DFT results

| compound | system | method | mean atomic charge of Y from Bader analysis [e] | mean atomic charge of Hf from Bader analysis [e] | mean atomic charge of O from Bader analysis [e] | mean atomic charge of H from Bader analysis [e] |
|---|---|---|---|---|---|---|
| Y,H-codoped t-HfO₂ (P42/nmc) with 6.25% Y on the cation sublattice and 3.12% H on the anion sublattice | stress-free, one quasi-random Hf30Y2O62H2 cell | r²SCAN+rVV10 | 2.25 | 2.73 | -1.37 | -0.63 |